Computed values

Within ωB97M-V with measured sublimation enthalpies, the reaction MoH2Cp2(g) + 20 N2O(g) → Mo(s) + 10 CO2(g) + 6 H2(g) + 20 N2(g) (remark: this method missed its lab check) is found to have a 298 K reaction enthalpy of -61.39 eV.